{"formula": "BaSrTiHfO6", "sg": "I-4, #82", "case": "under biaxial strain of -2% in the (110) plane", "xc": "PET-MAD-S 1.6 (machine-learned potential)", "strain-induced change in total energy [meV per atom]": 12.94, "average in-plane stress (tensile positive) [GPa]": -8.118}
{"formula": "MgZnO2", "sg": "Pm, #6", "case": "under biaxial strain of -0.75% in the (001) plane", "xc": "rigid-ion Morse (force field)", "strain-induced change in total energy [meV per atom]": 0.542, "average in-plane stress (tensile positive) [GPa]": -0.964}
{"formula": "SiGe5N8", "sg": "Pm, #6", "case": "+1.5% biaxial strain in (010), no Poisson relaxation", "xc": "PBEsol", "strain-induced change in total energy [meV per atom]": 7.172, "average in-plane stress (tensile positive) [GPa]": 6.777}
{"formula": "In3GaTe3Se", "sg": "Immm, #71", "case": "+0.8% strain applied along the [100] axis", "xc": "PET-OMAD-S (machine-learned potential)", "strain-induced change in total energy [meV per atom]": 0.327, "axial stress under uniaxial loading (tensile positive) [GPa]": 0.476}
{"formula": "NiAgAl2", "sg": "R3m", "case": "+1.5% biaxial strain in the (0001) plane", "xc": "EAM (force field)", "remark": "doubtful: it relaxed to a cell whose proportions differ from the given one's by over 8%", "strain-induced change in total energy [meV per atom]": 3.805, "average in-plane stress (tensile positive) [GPa]": 2.530}
{"formula": "Sn2SiGe3", "sg": "Imm2, #44", "case": "under biaxial strain of -0.5% in the (001) plane", "xc": "PET-OMat-S (machine-learned potential)", "strain-induced change in total energy [meV per atom]": 0.364, "average in-plane stress (tensile positive) [GPa]": -0.432}
{"formula": "nickel monosilicide", "sg": "Pmmn, #59", "case": "-1.2% strain applied along the [010] axis", "xc": "MACE-MPA-0 (machine-learned potential)", "remark": "doubtful: it relaxed to a cell whose proportions differ from the given one's by over 8%", "strain-induced change in total energy [meV per atom]": 0.499, "axial stress under uniaxial loading (tensile positive) [GPa]": -1.138}
{"formula": "gallium(II) sulfide", "case": "atomically thin sheet, in-plane strain: +1.2%, biaxial", "xc": "PBE", "strain-induced change in total energy [meV per atom]": 2.113, "avg. in-plane σ2D (tension > 0) [N/m]": 1.115}
{"formula": "titanium orthosilicate", "sg": "C2, #5", "case": "+1.5% biaxial strain in (001), no Poisson relaxation", "xc": "rigid-ion Morse (force field)", "strain-induced change in total energy [meV per atom]": 6.885, "average in-plane stress (tensile positive) [GPa]": 3.578}
{"formula": "W2Se3Te", "case": "sheet, -1.5% uniaxial strain in its plane, at right angles to a shortest lattice vector", "xc": "PET-OMat-S (machine-learned potential)", "strain-induced change in total energy [meV per atom]": 2.343, "uniaxial stress (tension positive) [N/m]": -1.516}
{"formula": "antiperovskite Sc3InN", "sg": "Pm-3m", "case": "+0.5% biaxial strain in the (001) plane", "xc": "PET-OMat-S (machine-learned potential)", "strain-induced change in total energy [meV per atom]": 0.626, "average in-plane stress (tensile positive) [GPa]": 1.126}
{"formula": "Cd4HgSe5", "sg": "I-4m2, #119", "case": "under biaxial strain of +2% in the (100) plane", "xc": "LDA", "strain-induced change in total energy [meV per atom]": 5.558, "average in-plane stress (tensile positive) [GPa]": 1.593}
{"formula": "MgZn5O6", "sg": "P-4m2, #115", "case": "-1.5% strain applied along the [100] axis", "xc": "rigid-ion Morse (force field)", "strain-induced change in total energy [meV per atom]": 0.845, "axial stress under uniaxial loading (tensile positive) [GPa]": -1.579}
{"formula": "MgAg2SiS4", "sg": "I-4, #82", "case": "under biaxial strain of +4.5% in the (001) plane", "xc": "BLYP", "strain-induced change in total energy [meV per atom]": 13.92, "average in-plane stress (tensile positive) [GPa]": 2.051}
{"formula": "zinc blende SiGe", "sg": "F-43m, #216", "case": "under biaxial strain of -0.8% in the (110) plane", "xc": "MS2", "strain-induced change in total energy [meV per atom]": 1.943, "average in-plane stress (tensile positive) [GPa]": -1.664}
{"formula": "InGaSeTe", "sg": "R3m", "case": "-1.5% biaxial strain in the (0001) plane", "xc": "LDA", "strain-induced change in total energy [meV per atom]": 3.675, "average in-plane stress (tensile positive) [GPa]": -1.425}
{"formula": "Al6PAs3Sb2", "sg": "Pmm2, #25", "case": "-2.4% strain applied along the [010] axis", "xc": "MACE-MPA-0+D3(BJ) (machine-learned potential)", "strain-induced change in total energy [meV per atom]": 3.621, "axial stress under uniaxial loading (tensile positive) [GPa]": -1.997}
{"formula": "cristobalite-type boron arsenate", "case": "under biaxial strain of -3% in the (001) plane", "xc": "optB86b-vdW", "strain-induced change in total energy [meV per atom]": 4.487, "average in-plane stress (tensile positive) [GPa]": -1.811}
{"formula": "Ta2NbCrN4", "sg": "P3m1, #156", "case": "-2.25% biaxial strain in (11-20), no Poisson relaxation", "xc": "SevenNet-0 (machine-learned potential)", "strain-induced change in total energy [meV per atom]": 19.87, "average in-plane stress (tensile positive) [GPa]": -12.63}
{"formula": "Mo6PtAl", "sg": "Pm-3, #200", "case": "+1.5% strain applied along the [111] axis", "xc": "EAM (force field)", "strain-induced change in total energy [meV per atom]": 2.669, "axial stress under uniaxial loading (tensile positive) [GPa]": 3.549}
{"formula": "GaAlN2", "sg": "P3m1, #156", "case": "+1% strain applied along the [1-100] axis", "xc": "PET-OMat-S+D3(BJ) (machine-learned potential)", "strain-induced change in total energy [meV per atom]": 1.075, "axial stress under uniaxial loading (tensile positive) [GPa]": 3.148}
{"formula": "Pb2TiSnO6", "sg": "Fm-3m, #225", "case": "+2% strain along [110], no Poisson relaxation", "xc": "BLYP", "strain-induced change in total energy [meV per atom]": 2.582, "axial stress under uniaxial loading (tensile positive) [GPa]": 2.981}
{"formula": "Cd2SeS", "sg": "P-4m2, #115", "case": "under biaxial strain of +0.75% in the (001) plane", "xc": "SevenNet-0 (machine-learned potential)", "strain-induced change in total energy [meV per atom]": 0.383, "average in-plane stress (tensile positive) [GPa]": 0.290}
{"formula": "GeSiO4", "sg": "C2, #5", "case": "+1.5% strain along [100], no Poisson relaxation", "xc": "PBE", "strain-induced change in total energy [meV per atom]": 0.578, "axial stress under uniaxial loading (tensile positive) [GPa]": 1.022}
{"formula": "CsBrF", "sg": "I4/mmm, #139", "case": "under biaxial strain of -0.75% in the (001) plane", "xc": "PET-OMAD-S (machine-learned potential)", "strain-induced change in total energy [meV per atom]": 0.407, "average in-plane stress (tensile positive) [GPa]": -0.292}
{"formula": "columbite titania", "case": "+1.6% strain along [001], no Poisson relaxation", "xc": "MACE-MPA-0 (machine-learned potential)", "strain-induced change in total energy [meV per atom]": 2.781, "axial stress under uniaxial loading (tensile positive) [GPa]": 5.235}
{"formula": "BST50", "sg": "Amm2, #38", "case": "+1% strain along [100], no Poisson relaxation", "xc": "rigid-ion Morse (force field)", "remark": "doubtful", "strain-induced change in total energy [meV per atom]": 0.916, "axial stress under uniaxial loading (tensile positive) [GPa]": 2.282}
{"formula": "silver indium diselenide", "sg": "P4/nmm, #129", "case": "under biaxial strain of -1.5% in the (001) plane", "xc": "PET-OMAD-S (machine-learned potential)", "strain-induced change in total energy [meV per atom]": 3.232, "average in-plane stress (tensile positive) [GPa]": -1.510}
{"formula": "Zr6CN5", "sg": "C2/m", "case": "+1% biaxial strain in the (010) plane", "xc": "PET-MAD-S 1.6 (machine-learned potential)", "strain-induced change in total energy [meV per atom]": 4.114, "average in-plane stress (tensile positive) [GPa]": 5.103}
{"formula": "PbSn3O4", "case": "atomically thin sheet, uniaxial Δa/a0 = +2.4% at fixed transverse dimensions, with a the shortest lattice vector", "xc": "PET-OMat-S+D3(BJ) (machine-learned potential)", "strain-induced change in total energy [meV per atom]": 2.629, "uniaxial stress (tension positive) [N/m]": 0.909}
{"formula": "2H-molybdenum ditelluride", "sg": "P63/mmc, #194", "case": "under biaxial strain of +2% in the (0001) plane", "xc": "rev-vdW-DF2", "strain-induced change in total energy [meV per atom]": 8.897, "average in-plane stress (tensile positive) [GPa]": 2.809}
{"formula": "Nb8C3N5", "sg": "Amm2, #38", "case": "+0.75% strain applied along the [010] axis", "xc": "MACE-MPA-0 (machine-learned potential)", "strain-induced change in total energy [meV per atom]": 0.965, "axial stress under uniaxial loading (tensile positive) [GPa]": 3.698}